Computed values

* PF₃ on P-precovered Ru(0001) (5.9 P/nm²), supercell area of 1.02 nm²: optB88-vdW//rev-vdW-DF2 (remark: the same calculation in rev-vdW-DF2 missed its lab check on clean surfaces; the surface itself rearranges; an adsorbed state may be short-lived) adsorption energy (negative if bound) -1.41 eV, change in adsorption energy from the clean surface (positive if weaker) 0.39 eV
* aniline adsorbed on amorphous HfO2 with 6.7 F per nm², undissociated, 0.84 molecules/nm²: RPA@PBEsol//r²SCAN+rVV10 (remark: not checked against measurements; one small patch, and a learned potential made the glass; the surface is metastable, as it has a lower form) adsorption energy (negative if bound) -1.44 eV
* TiCl₄ on clean RuO₂(110), undissociated, 0.85 molecules/nm²: r²SCAN+rVV10 (remark: this method missed its lab check; the slab's magnetism is unchecked; the slab's magnetism is probably much exaggerated; at best metastable, as a reacted form is lower in r2SCAN+rVV10) adsorption energy (negative if bound) -1.36 eV
* HfI₄ on amorphous SiO₂ with 4.1 OH/nm², undissociated, 0.69 molecules/nm²: RPBE-D3//r²SCAN+rVV10 (remark: the same calculation in r2SCAN+rVV10 missed its lab check; one small patch, and a learned potential made the glass; the surface is metastable, as it has a lower form) adsorption energy (negative if bound) -0.99 eV
* SiMe3(NHSiMe3) adsorbed on amorphous Al2O3 with 7.2 F per nm², undissociated, 0.45 molecules/nm²: HSE06-D3//r²SCAN+rVV10 (remark: not checked against measurements; one small patch, and a learned potential made the glass; the surface is metastable, as it has a lower form; a bond of the surface opens) adsorption energy (negative if bound) -1.86 eV
* CF on clean CoSi₂(111) with a Si-Co-Si trilayer termination, undissociated, 0.91 molecules/nm²: RPBE (remark: not checked against measurements; at best metastable, as a reacted form is lower in r2SCAN+rVV10; a bond of the surface opens) adsorption energy (negative if bound) -3.72 eV
* BF₃ adsorbed on an amorphous Si₃N₄ surface carrying 4.3 NH₂ and 4.3 NH groups per nm², undissociated, 0.86 molecules/nm²: r²SCAN+rVV10 (remark: not checked against measurements; one small patch, and a learned potential made the glass; the surface is metastable, as it has a lower form) adsorption energy (negative if bound) -1.66 eV
* adsorbed H₂O₂ on unpassivated Si(100) with a p(2×2) buckled-dimer reconstruction, undissociated, 0.85 molecules/nm²: r²SCAN+rVV10 (remark: this method missed its lab check; at best metastable, as a reacted form is lower in r2SCAN+rVV10) adsorption energy (negative if bound) -1.05 eV